DFT results

Within PBEsol, the band of the Si-H stretch of SiH2 bonded to C and Si (2 modes per cell) at the reacting site after the step SiH3CH3(g) → SiH2CH3* + H* (at two bonded surface atoms (bare Si and bare Si)) on otherwise H-terminated Si(110) (simulation cell of 1.3 nm²) (remark: not checked against measurements; the product may have lower forms) is found to have an integrated IR absorption intensity per cell, polarised along the surface normal of 2.8 km/mol.

Within PBEsol, the band of the rock of CH3 bonded to N (mixed with the umbrella of CH3 bonded to Si; the highest in wavenumber of 4 such; one mode per cell) at the reacting site before the step O-H* + O-SiMe2(NMe2)* → (O)2SiMe2* + HNMe2 (earlier: SiMe2(NMe2)2 binds at O-H and loses NMe2 as HNMe2) on amorphous SiO$_{2}$ slab bearing 4.1 OH per square nanometer of surface (simulation cell of 1.5 nm²) (remark: not checked against measurements; one small patch, and a learned potential made the glass; rough, from few k-points) is found to have an IR intensity per cell summed over both in-plane directions of 23 km/mol.